Simulation summary

Crystal & Space group & Theory & Atomic volume [A^3/atom] \\
\hline
Nb4N3 & Fmmm & PET-OMat-S (machine-learned potential) & 12.2 \\